formula  space group  method  remark  result
Li2GeVO5  P4/nmm  r²SCAN  -  bulk elastic modulus 104 GPa
Na2ZnS2  Ibam  r²SCAN  -  average volume per atom 20.9 Å^3/atom
Rb2CdF4  I4/mmm  HSE  -  theoretical VBM–CBM gap 5.89 eV
BaLaF5  P4/nmm  r²SCAN  -  theoretical VBM–CBM gap 6.79 eV
Sc7Ge2Te2  C2/m  r²SCAN  the magnetic order is undecided  magnetization M 0.13 μB/atom
YS2  P2_1/c  r²SCAN  -  theoretical VBM–CBM gap 0.69 eV
tetragonal Na3PS4  P-42_1c  diffusion Monte Carlo on cohesion (with LDA's fixed nodes, against r2SCAN+rVV10)  -  DMC correction to the cohesive energy -0.14 eV/atom
PbMg2Cl6  P-31m  HSE  -  theoretical direct band gap 4.87 eV; theoretical band-gap energy (incl. SOC) 4.35 eV